First-principles data

With DFT-r2SCAN, we obtain for tetragonal Pt4Zn3Al (space group I4/mmm) a shear modulus of 80.7 GPa, a Young's modulus of 213 GPa, a Poisson ratio of 0.32, a density of 14.7 g/cm³, a hydrostatic bulk modulus of 200 GPa and a universal anisotropy index of 0.37.